First-principles data

| Crystal | Space group | Case | Method | Remark | Surface formation energy [J m⁻²] |
|---|---|---|---|---|---|
| TiRhPtZn | I-4m2 | (100) surface, 4.0 Å film | r²SCAN+SOC | - | 2.18 |
| Hf₂Zr₃N₄ (hafnium zirconium nitride) | #164 | (10-11) surface plane, 10.9 Å slab | TM | doubtful: it includes the strain energy of another functional's geometry | 2.47 |
| Mg2SeTe | R-3m | (10-10) surface, 10.4 Å film | r2SCAN | - | 0.75 |
| intermetallic CaZn | #166 | (11-20) surface plane, 10.9 Å slab | HSE06 | doubtful: it includes the strain energy of another functional's geometry | 0.75 |
| ZrTi₃Ge₂ (zirconium titanium germanide) | #107 | (100) surface plane, 5.6 Å slab | PET-MAD-S 1.6 (machine-learned potential) | - | 2.10 |
| MgZn₂S₃ (magnesium zinc sulfide) | #44 | (010) surface plane, 5.8 Å slab | LDA | doubtful: it includes the strain energy of another functional's geometry | 0.74 |
| TiNb2Mo3 | Cmm2 | (010) surface, 11.3 Å film | PET-MAD-S 1.6 (machine-learned potential) | - | 2.50 |
| intermetallic Ni₄ZnAl₃ | #123 | (110) surface plane, 4.0 Å slab | SevenNet-0 (machine-learned potential) | - | 1.44 |
| B₂NP | #115 | (100) surface plane, 7.2 Å slab | PBEsol+D3(BJ) | doubtful: it includes the strain energy of another functional's geometry | 2.05 |
| RhAg2F8 | C2/m | (001) surface, 8.7 Å film | r2SCAN | doubtful: it includes the strain energy of another functional's geometry | 0.16 |
| NbNiSi₂ (niobium nickel silicide) | #129 | (100) surface plane, 8.9 Å slab | r2SCAN | doubtful | 2.45 |
| Ba2CaTeO6 | Fm-3m | (110) surface, 11.8 Å film | MS0 | doubtful: it includes the strain energy of another functional's geometry | 1.18 |